DFT results

monoclinic Ag$_{2}$HgGeTe$_{3}$S [No. 8]
functional: r2SCAN+rVV10
Ag root mean square displacement (1D RMSD) at 0 K: 0.057 angstrom
Hg root mean square displacement (1D RMSD) at 0 K: 0.050 angstrom
Ge root mean square displacement (1D RMSD) at 0 K: 0.045 angstrom
Te root mean square displacement (1D RMSD) at 0 K: 0.044 angstrom
S root mean square displacement (1D RMSD) at 0 K: 0.056 angstrom

cubic Ti-W compound TiW$_{3}$ [No. 225]
functional: PBEsol with spin–orbit coupling
ħω_p: 7.3 eV
rms Fermi velocity √⟨v_F²⟩: 0.62 ×10⁶ m/s
electronic density of states N(E$_{F}$) for both spin directions: 0.82 per eV per atom
electron-phonon coupling parameter λ$_{ep}$: 0.34
λ$_{tr}$: 0.36
energy below which phonons contribute 50% of the transport coupling constant λ$_{tr}$: 20 meV

BaMnPF [P4/nmm], at 600 K
functional: r²SCAN
frequency at which the normalised accumulated lattice thermal conductivity reaches 50%: 51 cm⁻¹
frequency at which the normalised accumulated lattice thermal conductivity reaches 90%: 145 cm⁻¹

monoclinic cadmium beryllium telluride (CdBeTe$_{2}$) [No. 8]
functional: r2SCAN with spin–orbit coupling
intrinsic Seebeck coefficient at 900 K with DOS scattering: 460 μV K⁻¹

cubic SrPo [No. 225]
functional: HSE06 with spin–orbit coupling
intrinsic carrier concentration at 900 K: 1.1e+16 cm^-3

tetragonal ordered Hf$_{0.5}$Ti$_{0.5}$N [No. 123]
functional: r²SCAN
pressure coefficient dω/dp of the highest optical phonon: 3.6 cm-1/GPa
−d ln ω$_{max}$/d ln V: 1.83
minimum of −∂ln ω$_{i}$/∂ln V over modes with ω$_{i}$ ≥ 50 cm-1: 1.23
bulk modulus B: 282 GPa

triclinic LiH$_{4}$IO$_{6}$·H$_{2}$O [No. 2]
functional: HSE
electronic part of the relative permittivity (ε$_{el}$): 2.67
index of refraction: 1.64
Δn: 0.081
reflectance R (hν < E$_{g}$): 0.058
electronic polarizability α$_{e}$: 11.2 Å³ per formula unit

MnAl2Se2S2 [C2]
functional: r2SCAN and HSE06
46 component of the elastic stiffness tensor in Voigt notation: -0.3 GPa